| compound | functional | remark | result |
|---|---|---|---|
| a-Te-Ge (25 at.% Ge, balance Te) | DFT-r2SCAN | a learned potential made the glass | zero-frequency dielectric constant 34.1 |
| amorphous Zr53Mg47 oxynitride with 38% N | r²SCAN with HSE06's shift | a learned potential made the glass | theoretical E_Tauc 3.47 eV; index of refraction at 633 nm 2.276 |